Simulation summary

crystal & space group & theory & result \\
\hline
Co2RhZr6 & Immm, #71 & r2SCAN meta-GGA & Zr 4d PDOS at EF (states/eV/Zr atom) 0.77; Co 3d PDOS at EF (states/eV/Co atom) 0.43; Rh 4d PDOS at EF (states/eV/Rh atom) 0.33 \\
BaAu9Sb2 & R-3m & r2SCAN meta-GGA & Ba 5d PDOS at EF (states/eV/Ba atom) 0.51; Au 5d PDOS at EF (states/eV/Au atom) 0.077; Sb 5s PDOS at EF (states/eV/Sb atom) 0.017; Sb 5p PDOS at EF (states/eV/Sb atom) 0.59 \\